First-principles data

compound; space group; functional; remark; result
TaV2C; C222_1; r²SCAN; -; bulk modulus B 238 GPa
Co3Ir7; C2/m; r²SCAN; -; magnetic moment per atom 0.00 μB/atom
Sc6GaSi2; Immm; r²SCAN; the magnetic order is undecided; "maximum local magnetic moment 0.16 μ_B; spontaneous magnetization 0.00 T; Fermi-level spin polarization magnitude 0.00 %; energetic preference for ferromagnetism over the lowest-lying alternative ordering -3 meV per magnetic atom"
Ga2GeTe; I-42d; HSE06; -; calculated direct gap E_g^dir 1.12 eV